monoclinic HfO₂(-111) with oxygen replaced by sulfur at 6.9 per nm², starting from the clean surface, recoil ejection of Hf from the surface, kick along the outward normal to the Hf atom, which has 5 Hf-S bonds to the surface and lies 1.21 Å below the highest atom, 1.31 nm² cell at 0 K, one trajectory after a recoil of 16.09 eV, the departing fragment being the kicked atoms with any ligands that hung on them, less any that have broken away / r2SCAN molecular dynamics / force pulling the departing fragment back (at 109.37 fs) 3.77 eV/Å / force pulling the departing fragment back (at 133.37 fs) 6.84 eV/Å / force pulling the departing fragment back (at 232.68 fs) -1.99 eV/Å
Pca2_1 ZrO₂ (100) slab in vacuum (6 cation layers), polar axis ∥ c, 1 O removed and 1 NH put in instead at each surface of a 26 Å² cell / HSE06 on r2SCAN+rVV10 geometries (remark: not checked against measurements; the bare film is only metastable; sensitive to the arrangement of H) / change in ionisation energy from the bare film (from the bulk band edge, mean of both faces) -1.02 eV
tetragonal (P42/nmc) phase of ZrO₂ doped with Tb on 12.5% of cation sites, with 3.12% of the O sites vacant for charge compensation, fully relaxed, single Zr₂₈Tb₄O₆₂ SQS / DFT-HSE06 (remark: the same calculation in r2SCAN+rVV10 missed its lab check; the tetragonal cell is distorted, and is tetragonal only on average) / mean static permittivity (at fixed strain) 34.5 / lowest principal static permittivity (at fixed strain) 30.3 / middle principal static permittivity (at fixed strain) 33.6 / highest principal static permittivity (at fixed strain) 39.5
the reaction NH3* → NH2* + H* on Ru(10-15) precovered with 2.2 tmm per nm², 1.35 nm² cell, tmm: trimethylenemethane / rev-vdW-DF2 (remark: this method missed its lab check on clean surfaces' barriers; the layer has a lower arrangement that the search missed; counts from the reactant's rearranged layer; the top may be too high, as its layer is in a higher form than the reactant's; the search may have missed a lower arrangement of the layer) / energy of the transition state less that on the clean surface, both relative to the gas 0.36 eV
the reaction SiClN(CH3)2* → SiN(CH3)2* + Cl* on Si-terminated HfSi(210) (axes b < c < a) / rev-vdW-DF2 (remark: this method missed its lab check) / activation barrier from the adsorbed reactant 0.07 eV
a single Ni adatom on monolayer WSe2 under 3% of biaxial tension / DFT-PBEsol (remark: the same calculation in r2SCAN+rVV10 missed its lab check on metal adatoms; the adatom is metastable, as it's lower once it enters or rearranges the surface) / adsorption energy from the free atom (negative if bound) -3.535 eV
orthorhombic diantimony trisulfide, substitutional iodine on the sulfur site (I_{S}), 4c site, 3 Sb neighbors, mean distance 2.63 Å, chemical potentials giving the lowest formation energy: Δμ(I) = -1.06 eV, Δμ(S) = -0.53 eV (elemental references) / r2SCAN+rVV10 with HSE06 band edges (remark: not checked against measurements) / formation energy with Fermi level at valence band top (charge +1) -0.07 eV / formation energy with Fermi level at valence band top (charge -1) 2.67 eV / formation energy with Fermi level in mid gap 0.84 eV
amorphous ternary oxide containing indium and zinc in a mole ratio of 1 to 2, O atom (bonded to 3 In and 1 Zn at 2.04 to 2.29 Å), pristine structure from quench run 3 / DFT-r2SCAN (remark: such values missed their lab check; a learned potential made the glass) / quadrupole coupling C_Q of ¹⁷O 2.61 MHz / field-gradient asymmetry η 0.74
As dangling bond (backed by three Ga) with added OH near the interface of HfO2 on GaAs(110), 1.1 Å into GaAs from interface 2, the lower-side (110) GaAs–HfO₂ interface / HISS (remark: one site in one model; shallow levels aren't counted; a lower structure may be missing; the passivant doesn't stay bonded at the defect; the defect moves or rebonds away from this site; its depth differs with its charge) / stable charge with the Fermi level at the VBM of GaAs -1 e / stable charge with the Fermi level at the CBM of GaAs -2 e
β-Si₃N₄(0001) functionalized with NH₂ at 6.0/nm² and NH at 6.0/nm², band of the rock of CH3 bonded to C (the lower in wavenumber of 2 such; 2 modes per cell) at the reacting site after the step N-H* + Hf(MeCp)2Me(OMe) → N-Hf(MeCp)2(OMe)* + CH4, slab model with a cell area of 1.5 nm² / DFT-PBEsol (remark: not checked against measurements; the product may have lower forms; rough, from few k-points) / infrared intensity (per cell, summed over both in-plane directions) 4.4 km/mol
ZnSe (F-43m) with N on 3.12% of the Se sites (6.9×10²⁰ cm⁻³), periodic array of neutral dopants, at the undoped r2SCAN lattice, no spin-orbit coupling / TASK on r2SCAN geometries (remark: the same calculation in HSE06 missed its lab check) / rise of the absorption edge 0.074 eV / optical effective mass of the holes 0.731 m_e / unscreened plasma energy 1.14 eV
sinoite (disilicon dinitride oxide), fluorine-fluorine pair (F_{O}–F_{O}), charge -1, spin 1/2, about Cs symmetry, nucleus: Si with 1 O at 1.64 Å and 3 N at 1.72 to 1.73 Å, 3.03 Å from the atom with the most spin, mean of 2 alike / DFT-HSE06 (remark: this charge is never the stable one) / net spin on the atom (in its Voronoi cell) 0.010 electrons / net s spin on the atom (in its PAW sphere) 0.003 electrons / net p spin on the atom (in its PAW sphere) 0.004 electrons / net d spin on the atom (in its PAW sphere) 0.001 electrons
Al vacancy near the SiO₂/polar-Al₀.₂₅Ga₀.₇₅N interfaces, 0.6 Å into the Al0.25Ga0.75N from interface 1, the metal face, (0001), of Al0.25Ga0.75N against SiO2, at a site bonded to 3 N + 1 O / TASK (remark: one site in one model; the defect moves or rebonds away from this site; includes a wider rearrangement of the stack; not converged with the cell's size; the same calculation in HSE06 missed its lab check) / transition level above valence band of Al0.25Ga0.75N (+3/+2) 0.83 eV
RhAl (rhodium aluminide) (space group Pm-3m, no. 221), magnesium diffusing by the vacancy mechanism, Al-site species + V_Al pair, chemical-potential range cut off by elemental precipitation or spontaneous vacancies, stability against other compounds not imposed / RPBE on r2SCAN geometries (remark: the same calculation in r2SCAN missed its lab check; diffusion in real samples may be far faster) / activation energy of diffusion with equilibrium vacancies (Rh-rich) 2.03 eV / activation energy of diffusion with equilibrium vacancies (Al-rich) 3.62 eV
ZnSe (zinc monoselenide), nitrogen-hydrogen pair (N_{Se}–Hᵢ), charge 0, atom: N with 1 H at 1.03 Å and 3 Zn at 1.98 to 1.99 Å, part of the defect / HSE06 ΔSCF on r2SCAN geometries (remark: such values missed their lab check) / core-level N 1s binding-energy shift (relative to N on Se's site at charge -1) 1.15 eV
the reaction Rh(CH2CHCH2)3* + O* → Rh(CH2CHCH2)2(CH2CHCH)* + OH* on Rh(100) / r2SCAN+rVV10//rev-vdW-DF2 (remark: this method puts whole depositions too far uphill; a bond is so stretched that an adsorbate may be little more than its pieces) / reaction energy (each species adsorbed separately) -0.59 eV
RuAl (space group Pm-3m), Ge migration by the vacancy mechanism, starting from Ge on Ru's site and a vacancy of Ru, whose lowest pair has Ge moved to Al's site, rich limits set by the pure elements or spontaneous vacancies, ignoring other compounds / DFT-r2SCAN (remark: this method missed its lab check; an upper bound; diffusion in real samples may be far faster) / activation energy of diffusion with equilibrium vacancies (Ru-rich) 3.44 eV / activation energy of diffusion with equilibrium vacancies (Al-rich) 2.02 eV
the gas-phase oxidative addition Co(CH2CHCH2)(CO)2 + CH4 → CoH(CH2CHCH2)(CH3)(CO)2 / transition-state theory with Eckart tunneling on ωB97M-V//ωB97X-D3(BJ) (remark: this method missed its lab check on rates; may be far slower at low pressure) / log10 of the rate constant in cm³ molecule⁻¹ s⁻¹ (100 °C, high-pressure limit) -30.9 / log10 of the rate constant in cm³ molecule⁻¹ s⁻¹ (200 °C, high-pressure limit) -27.1 / log10 of the rate constant in cm³ molecule⁻¹ s⁻¹ (300 °C, high-pressure limit) -24.6 / log10 of the rate constant in cm³ molecule⁻¹ s⁻¹ (400 °C, high-pressure limit) -22.9
In-Ga-Zn oxide (amorphous, 1:4:1 metal atomic ratio), In atom (bonded to 6 O; 2.82 Å from the defect) at interstitial H (charge +1; as a hydroxyl; nearest metals Ga at 2.3 Å, In at 2.8 Å, Ga at 3.0 Å, Zn at 3.1 Å and Ga at 3.2 Å) / DFT-r2SCAN (remark: not checked against measurements; a learned potential made the glass; includes a lasting rearrangement of the glass; without the cell's charged background, about 0.2 eV higher per unit of positive charge; with the core hole its sign may differ) / initial-state In 1s binding-energy shift (relative to its element's mean in the defect-free film) -0.18 eV / initial-state In 1s binding-energy shift (relative to the same atom without the defect) 0.13 eV
In-Ga-Zn oxide (amorphous, 4:1:1 metal atomic ratio), O atom (neighbours Zn at 2.02 Å (which has 4 O), In at 2.16 Å (5 O), In at 2.16 Å (6 O), In at 2.39 Å (7 O)), pristine structure from quench run 6 / LAK ΔSCF on r2SCAN geometries (remark: not checked against measurements; a learned potential made the glass) / core-level O 1s binding-energy shift (relative to its element's mean in the defect-free film) -0.27 eV
transition state of the gas-phase ligand exchange Rh(hfac)(CO)2 + Si2H6 → RhH(CO)2 + CF3C(O)CHC(CF3)OSiH2SiH3, singlet path, step 1 of 2; hfac: hexafluoroacetylacetonate / ωB97X-D3(BJ) / Si-O distance (bond that the reaction forms) 3.10 Å / Si-O Mayer bond order (bond that the reaction forms) 0.00
gaseous GaF3(NHMe2), name: (dimethylamine)trifluorogallium / binary-encounter-Bethe (BEB) theory on Hartree-Fock orbitals with an ωB97M-V threshold (remark: this method missed its lab check) / peak total electron-impact ionization cross section 12.1 Å²
TiSi₂ (titanium disilicide) (space group Cmcm, no. 63), (1 1 0) slab, C49 structure, axes a < c < b, 17.1 Å slab, relaxed in the 1×1 cell, cut between atomic planes 0.70 Å apart, with Ti outermost on both sides / DFT-r2SCAN (remark: r2SCAN probably overstates the clean faces' magnetism) / work function 3.38 eV; vs measured: TiSi2 (Fddd): work function 3.95 eV
Mo3Si (space group Pm-3n), Ti on Mo's site / optB86b-vdW on r2SCAN geometries (remark: not checked against measurements) / solution energy (against bulk Ti and bulk Mo) -0.93 eV